formula; symmetry; method; result
TiCoGe; P-62m; r²SCAN; "power reflection coefficient at 589 nm 56.37 %; n(589 nm) 3.424; n(193 nm) 1.865; 193 nm extinction coefficient 2.006"
ordered CaSn0.5Ge0.5O3; I4/m; G0W0+BSE; "power reflection coefficient at 589 nm 11.22 %; n(589 nm) 2.007"